r²SCAN predicts that Al<sub>3</sub>Ga<sub>2</sub>N<sub>4</sub>P (#44) (remark: doubtful) has a hole conductivity effective mass (directional harmonic mean) of 0.392 m₀.
r²SCAN predicts that CaPdO<sub>3</sub> (#63) has a hole conductivity effective mass (directional harmonic mean) of 2.159 m₀.
HISS gives Ba<sub>3</sub>PtO<sub>4</sub> (#139) (remark: doubtful) a hole conductivity effective mass (directional harmonic mean) of 2.682 m₀.
r²SCAN gives BeCd<sub>3</sub>Te<sub>2</sub>Se<sub>2</sub> (#35) (remark: doubtful) a hole conductivity effective mass (directional harmonic mean) of 0.577 m₀.
GGA-PBEsol predicts that CdAlInS<sub>4</sub> (#82) has a hole conductivity effective mass (directional harmonic mean) of 0.703 m₀, a polycrystalline shear modulus in the Voigt-Reuss-Hill approximation of 13.49 GPa, a modulus of elasticity (Hill average) of 34.05 GPa, an ω<sub>max</sub>(Γ) of the simulation cell of 433.3 1/cm, a CdIn<sub>2</sub>S<sub>4</sub>–CdAl<sub>2</sub>S<sub>4</sub> mixing energy (I4/m endmembers as reference) of 3.104 meV atom⁻¹ and a Poisson's ratio (Voigt–Reuss–Hill average) of 0.262.
optPBE-vdW predicts that Y3LuO6 (P3m1) has a hole conductivity effective mass (directional harmonic mean) of 0.958 m₀.
r²SCAN gives Rb<sub>2</sub>MgSnSe<sub>4</sub> (#82) a hole conductivity effective mass (directional harmonic mean) of 0.832 m₀.
r2SCAN-L predicts that KLiTlSb (#160) has a hole conductivity effective mass (directional harmonic mean) of 0.471 m₀.
rMS-RPBEl gives AgTlInAlF<sub>6</sub> (#216) (remark: doubtful) a hole conductivity effective mass (directional harmonic mean) of 6.936 m₀.
r2SCAN+rVV10 gives C<sub>2</sub>BiSbO<sub>6</sub> (#160) (remark: doubtful) a hole conductivity effective mass (directional harmonic mean) of 0.564 m₀.
r2SCAN+D3(BJ)-ATM+SOC gives InGa<sub>2</sub>BAs<sub>2</sub>P<sub>2</sub> (#8) a hole conductivity effective mass (directional harmonic mean) of 0.173 m₀ and an InGa<sub>2</sub>BAs<sub>4</sub>–InGa<sub>2</sub>BP<sub>4</sub> mixing energy (Cm endmembers as reference) of -3.371 meV atom⁻¹.
GGA-PBEsol gives cubic perovskite CsMgCl<sub>3</sub> (remark: doubtful) a hole conductivity effective mass (directional harmonic mean) of 1.225 m₀.
r²SCAN predicts that Cs<sub>3</sub>Au<sub>2</sub>I (#71) (remark: doubtful) has a hole conductivity effective mass (directional harmonic mean) of 1.269 m₀.
AK13 gives CsRbLi<sub>2</sub>ZrSe<sub>4</sub> (#3) a hole conductivity effective mass (directional harmonic mean) of 1.621 m₀.
PBEsol+U gives Mg<sub>3</sub>ZnSe<sub>4</sub> (#8) a hole conductivity effective mass (directional harmonic mean) of 0.451 m₀.
r²SCAN predicts that Na<sub>2</sub>PbCl<sub>4</sub> (#65) has a hole conductivity effective mass (directional harmonic mean) of 1.742 m₀.
SOGGA11 predicts that Li<sub>2</sub>CdSnTe<sub>4</sub> (#121) has a hole conductivity effective mass (directional harmonic mean) of 0.461 m₀.
r²SCAN gives Ba<sub>4</sub>CaS<sub>5</sub> (#166) a hole conductivity effective mass (directional harmonic mean) of 0.762 m₀.
r²SCAN gives Au<sub>3</sub>NbTe<sub>4</sub> (#215) a hole conductivity effective mass (directional harmonic mean) of 0.305 m₀.
GGA-PBEsol gives In2GaAl2P5 (R3m) a hole conductivity effective mass (directional harmonic mean) of 0.245 m₀, a polycrystalline shear modulus in the Voigt-Reuss-Hill approximation of 40.14 GPa, a modulus of elasticity (Hill average) of 102.6 GPa, a c<sub>11</sub> of 136.9 GPa and a c<sub>12</sub> of 49.66 GPa.
r²SCAN predicts that RbHCl<sub>2</sub> (#140) (remark: doubtful) has a hole conductivity effective mass (directional harmonic mean) of 1.578 m₀.
GGA-PBEsol gives RbLiGa2S4 (I-4) (remark: doubtful) a hole conductivity effective mass (directional harmonic mean) of 1.177 m₀.
TASK gives Cu<sub>3</sub>VS<sub>3</sub>Se (#160) a hole conductivity effective mass (directional harmonic mean) of 0.761 m₀.
MGGAC predicts that Be<sub>3</sub>PbS<sub>3</sub>Se (#156) has a hole conductivity effective mass (directional harmonic mean) of 0.627 m₀.